{"formula": "NaLi2Au intermetallic", "sg": "#225", "xc": "r2SCAN meta-GGA", "E_f [eV/atom]": -0.30}